DFT results

Within DD-PBE0 on HSE06 geometries, a magnesium–hydrogen defect pair (Mg(Si)–H(i)) in 4H-CSi (4H polytype, charge +1, spin 1, on the quasi-cubic site of Si, about Cs symmetry) (remark: such values missed their lab check; not corrected for spin contamination; values under 150 MHz may be the supercell's) is found to have a spin-spin contribution to the zero-field splitting D of 1353 MHz and a spin-spin ZFS parameter abs(E_SS) of 125 MHz.
Within HSE06, a magnesium–nitrogen defect pair (Mg(Si)–N(O)) in quartz (O2Si) (P3221, no. 154) (charge -1, spin 1, about C1 symmetry) (remark: such values missed their lab check; not corrected for spin contamination; values under 150 MHz may be the supercell's) is found to have a spin-spin contribution to the zero-field splitting D of 49586 MHz and a spin-spin ZFS parameter abs(E_SS) of 36 MHz.
Cl on C's site in C (Fd-3m) (charge 0, spin 3/2, about C2v symmetry) was studied in DD-PBE0 on HSE06 geometries (remark: such values missed their lab check; the ground state is unsure; not corrected for spin contamination), where its spin-spin contribution to the zero-field splitting D equals 1414 MHz and its spin-spin ZFS parameter abs(E_SS) equals 277 MHz.